First-principles data

We ran r²SCAN+D3(BJ) on Au2N4TeSe [P-1] (P-1 order with 100% unlike pairs) and found that its E − E(P1 ordering) is 1.972 meV per atom.
We ran DFT-LDA on triclinic Zn2In2GaGe [#2] (P-1-type order, 67% pairs of dissimilar atoms) (remark: doubtful: it includes the strain energy of another functional's geometry) and found that its E − E(P1 ordering) is 4.057 meV per atom.
When monoclinic Cd2SnGeP3As [#8] is calculated with r²SCAN, the E − E(P1 ordering) is 42.53 meV per atom.
We ran GGA-PBEsol on LiAgHgSnS3Te [Cc] and found that its E − E(P1 ordering) is 58.59 meV per atom.